{"formula": "an O vacancy near the interface of amorphous Al2O3 on β-Ga2O3(-201)", "case": "3.3 Å into the β-Ga2O3 from interface 1", "xc": "r2SCAN meta-GGA", "remark": "one site in one model; a metastable level in HSE06; the same calculation in HSE06 missed its lab check", "(+2/+1) defect level above EV of β-Ga2O3 [eV]": 2.27, "(+1/0) defect level above EV of β-Ga2O3 [eV]": 1.99}